Crystal  System  Functional  Remark  Result
O diffusion along the Σ3 (111)[1-10] symmetric tilt grain boundary in bcc Ta  -  DFT-PBEsol  the same calculation in r2SCAN missed its lab check  oxygen interstitial migration energy in the [11̄0] direction 1.81 eV; oxygen interstitial migration energy in the [112̄] direction 1.81 eV
O diffusion along the coincidence interface of Mo(110) with Si-terminated 3C-SiC(111)  coincidence-site match of 6:5 surface cells, θ = 19.5°, SiC strain 2.3%, 0.2%  DFT-r2SCAN  this method missed its lab check; an idealized interface  oxygen interstitial migration energy in the [1̄11] direction 1.68 eV; oxygen interstitial migration energy in the [11̄2] direction 1.83 eV